DFT results

| Compound | Symmetry | Case | Theory | Remark | Result |
|---|---|---|---|---|---|
| MgCd3S2Se2 | R3m | - | PBE0-1/3 | - | calculated largest spacing between adjacent energy levels near the Fermi level 3.037 eV; calculated E_gap (HOMO-LUMO) 3.037 eV |
| rhombohedral LiNbO3 | R3c | Ca incorporated on the Nb sublattice (CaNb), substituted fraction x = 1/8 | vdW-DF-C09 | doubtful: it includes the strain energy of another functional's geometry | substitution energy E_sub 7.5 eV |
| LaAg3Al | I4mm | - | r2SCAN+SOC | doubtful: it includes the strain energy of another functional's geometry | ΔH_f -0.2 eV per atom |
| Mg2CdZnTe4 | Cm | Sb incorporated on the Te sublattice (SbTe) (next to 2 Cd, 1 Mg and 1 Zn), substituted fraction x = 1/16 | PBEsol | - | a-axis length 16.78 Å; lattice parameter b 4.429 Å; c lattice constant 7.816 Å; average nearest-neighbor distance at the 4-coordinate dopant site 2.736 Å; relative change in mean atomic volume -0.202 % |